Simulation summary

Q: What does rev-vdW-DF2 give for Nb2TeSeS2 (space group Pm) (remark: doubtful: it includes the strain energy of another functional's geometry)?
A: The ΔE_mix vs. R3m NbSeS and R3m NbTeS is -10.91 meV/atom.